DFT results

[PET-OMat-S (machine-learned potential)] cubic Hf3ZrCN3 in Pm-3m: frequency of the lowest Γ-point optical mode (negative values denote imaginary frequencies) = 146.9 cm^-1
[DFT (PBEsol)] Cu4As in I4/m, +1.2% uniaxial strain along [110]: frequency of the lowest Γ-point optical mode (negative values denote imaginary frequencies) = 116.2 cm^-1
[HSE06 hybrid DFT] orthorhombic Ca2PtAu in Amm2: frequency of the lowest Γ-point optical mode (negative values denote imaginary frequencies) = 65.56 cm^-1
[DFT (PBEsol)] rhombohedral ordered In0.25Ga0.75P0.75Sb0.25 in R3m, biaxially strained by +1% in the (0001) plane, cell otherwise fixed: frequency of the lowest Γ-point optical mode (negative values denote imaginary frequencies) = 42.69 cm^-1